The C–H complex (C_{Si}–H_{i}) in diamond cubic Si (space group Fd-3m, No. 227) (charge 0, spin 1/2, about C3v symmetry, nucleus: Si with 1 H at 2.14 Å and 3 Si at 2.31 Å, with the most spin) was studied in PBEsol on HSE06 geometries, where its net spin within the atom's Voronoi cell equals 0.334 electrons.

Within B2GP-PLYP-D3(BJ)//ωB97X-D3(BJ), the gas-phase dissociative ionization e⁻ + tBuCHO → CH3C(CH2)(CH3)CHO + H⁺ + 2 e⁻ (parent molecule: 2,2-dimethylpropanal) (remark: this method's mean absolute error is over its lab check's limit) is found to have an Eth (thermochemical, 0 K) of 17.80 eV.

P42/nmc-phase ZrO2 whose cation sites are 6.25% Sc and whose O sites are 1.56% vacant, the vacancies compensating the dopant (clamped to the polar phase's (001) plane at -3% biaxial strain, in its own lowest orientation, one quasi-random Zr30Sc2O63 cell) was studied in r²SCAN+rVV10, where its V/N_cation equals 32.68 Å^3 and its σ∥ (mean in-plane stress, tensile positive) equals -8.6 GPa.

gaseous SrI (name: strontium monoiodide) was studied in ωB97M-V//ωB97X-D3(BJ) (remark: not checked against measurements; the neutral has a lower form; probably a little low, as the bonds to iodine come out too short), where its vertical first electron affinity equals 1.19 eV.

the gas-phase dissociative electron attachment e⁻ + AlCl(NEt2) → AlCl⁻ + NEt2 was studied in PBE0-D3(BJ)//ωB97X-D3(BJ) (remark: not checked against measurements), where its Eth (thermochemical, 0 K) equals 1.61 eV.

A Cl atom (bonded to Si, and to Ti of the surface; Cl-Si 2.45 Å, Cl-surface Ti 2.42 Å; one of 2 alike) of intact adsorbed Si2Cl6 on bare (001) surface of C54-TiSi2 (coverage 0.64 per nm²) was studied in r²SCAN on r²SCAN+rVV10 geometries (remark: the thin slab distorts; the surface is metastable, as it has a lower form; partly dissociated, with a bond stretched by over 18%; at best metastable, as a reacted form is lower; a bond of the surface opens), where its net Bader charge of the chlorine atom in the ground state equals -0.68 e, its net Bader charge of the core-ionized chlorine atom, core-hole charge included equals -0.07 e, its adsorbate's uptake of Bader electrons in response to core ionisation (overstates the charge transfer) equals 0.59 and its range (max − min) of Cl 2p3/2 shifts over like atoms in the initial-state approximation equals 0.10 eV.

one niobium atom on free-standing monolayer 1H-MoS2 with a vacancy of one molybdenum and all its six sulfur neighbours was studied in r²SCAN+rVV10 (remark: not checked against measurements; the empty opening is metastable; leaving the opening costs more), where its activation energy for penetration of the sheet from the site where it lands equals 0.63 eV.

Within ωB97X-D3(BJ), gaseous ZnMe(OPh)⁺ (doublet, cation of: methyl(phenoxo)zinc) is found to have a zero-point energy of 3.554 eV.